Calculated properties

Task: estimate the HSEsol result for Zr$_3$TiS$_5$Se$_3$ in P3m1.
Answer: calculated band gap 0.89 eV

Task: estimate the r2SCAN0 result for manganese selenate (MnSeO$_4$) in Cmcm (spins ferromagnetic).
Answer: calculated band gap 3.44 eV

Q: What does PBEsol give for Lu$_3$Sb$_5$O$_{12}$ in I$\bar{4}$3m (on the lattice of Eu3Sb5O12)?
A: The calculated band gap is 3.16 eV.

Task: estimate the rev-vdW-DF2 result for Ti2PtS2Se4 in P3m1 (on the lattice of Sn2PtS2Se4).
Answer: calculated band gap 0.00 eV